Simulation summary

According to DFT (PBEsol), Sr3Ge2N2 (No. 11) has a net moment of 0.00 μB per atom.

According to a learned potential, quasi-harmonic to first order, on a structure that the potential relaxed and DFT didn't, Pd2In3Pb (Pmma) has a mean linear thermal expansion at 300 K by a learned potential of 14.7 10⁻⁶/K, a mean linear thermal expansion from 300 to 1000 K by a learned potential of 15.0 10⁻⁶/K, a mean Grüneisen parameter at 300 K by a learned potential of 1.95, a thermal pressure coefficient at 300 K by a learned potential of 3.57 MPa/K, a thermal expansion along a at 300 K by a learned potential of 15.0 10⁻⁶/K and a thermal expansion along b at 300 K by a learned potential of 14.5 10⁻⁶/K.

At the DFT (PBEsol) level, Sr2Hg (I4/mmm) shows a logarithmic mean energy of the phonons that couple of 7.0 meV and a product of λ and the phonons' mean square energy of 17 meV².

At the r2SCAN+rVV10 level, B1 RbH shows a density of 2.73 g/cm³, an energy above competing phases of -82 meV/atom and a cohesive energy of 1.86 eV/atom. In experiments on it, the density is 2.6 g/cm³ (cubic, 298 K) and the cohesive energy is 1.82 eV per atom.

At the DFT (r2SCAN) level, HgSr2F6 (No. 71) shows a volume of 15.5 Å³ per atom.

At the DFT (PBE) level, Sn2CaLi2 (No. 139) shows a net moment of 0.00 μB per atom.

According to DFT (PBEsol), Pd2RhTh (No. 123) has a phonon-limited resistivity at 300 K along the best direction of 8.82 μΩ cm, a ratio of the highest to the lowest resistivity by direction of 1.22, a phonon-limited resistivity at 77 K by Ziman's formula of 1.85 μΩ cm, a rise of the phonon-limited resistivity with temperature at 300 K of 0.35 % per K, a Drude lifetime of the electrons at 300 K of 20.4 fs and a plasma energy in PBEsol of 4.90 eV.

At the DFT (r2SCAN) level, ThLa2O4F2 (No. 164) shows a highest vibration at Γ, without the longitudinal shift of 541 cm⁻¹, a scattering efficiency of the strongest Raman line between 120 and 400 cm⁻¹ of 65.8 10⁻⁹ per cm and steradian, a scattering efficiency of all the Raman lines between 120 and 400 cm⁻¹, longitudinal ones aside of 146.1 10⁻⁹ per cm and steradian and a share of the strongest Raman line between 120 and 400 cm⁻¹ in the spectrum's area of 16 %.

According to r2SCAN+rVV10, Ca2Si2I (No. 166) has a net moment of 0.00 μB per atom.

According to DFT (r2SCAN), MgLi3B5 (No. 164) has an energy of formation of -0.19 eV per atom.

At the DFT (r2SCAN) level, Cs2CaSiO4 (P21/m) shows an electronic permittivity by r2SCAN of 2.97.

At the a learned potential, which relaxed it where DFT didn't level, BeCo2P (No. 123) shows a volume, as a learned potential alone relaxes it of 9.60 Å³ per atom, a formation energy, as a learned potential alone relaxes it of -0.280 eV per atom and an energy above rivals, as a learned potential alone relaxes it of 231 meV per atom.